First-principles data

We ran DFT-r2SCAN on a FeNiB2(100) slab (Pmn2_1, No. 31) (6.1 Å film) (remark: doubtful) and found that its surface energy per unit area is 3.21 J m-2.
We ran EAM (force field) on a Ru(111) slab (Fm-3m, No. 225) (11.0 Å film) and found that its surface energy per unit area is 2.67 J m-2.